| compound | case | method | remark | isotropic part of the ⁴⁷Ti hyperfine tensor [MHz] | ⁴⁷Ti anisotropic hyperfine coupling b (A∥ = a + 2b) [MHz] |
|---|---|---|---|---|---|
| anatase titania | Cr replacing Ti, charge 0, spin 1, about C2v symmetry, nucleus: Ti with 6 O at 1.94 to 1.98 Å, 3.75 Å from the atom with the most spin, mean of 2 alike | PBEsol on HSE06 geometries | hardly checked against measurements for such a metal | 0.78 | -0.12 |